Computed values

[DFT (r2SCAN)] CaScGaO4 (Pnma): enthalpy of formation = -3.1 eV per atom
[r2SCAN0] orthorhombic BiCa23O32RbZr3 (Fmm2, No. 42): enthalpy of formation = -3.1 eV per atom
[r2SCAN+rVV10] orthorhombic F8NiTi (Imm2, No. 44): enthalpy of formation = -2.6 eV per atom
[DFT (r2SCAN)] KW3Si6N12 (P-62m): enthalpy of formation = -1.0 eV per atom